Calculated properties

Al/Cu(100) (single adatom, 3% biaxial compression) by transition-state theory on RPBE with r2SCAN+rVV10's prefactor (remark: not checked against measurements; the prefactor is assumed, and may be tenfold off) => surface exchange rate per path for the adatom at 25 °C 72 s⁻¹, surface exchange rate per path for the adatom at 100 °C 11000 s⁻¹, surface exchange rate per path for the adatom at 250 °C 3.7e+06 s⁻¹, surface exchange rate per path for the adatom at 400 °C 9.1e+07 s⁻¹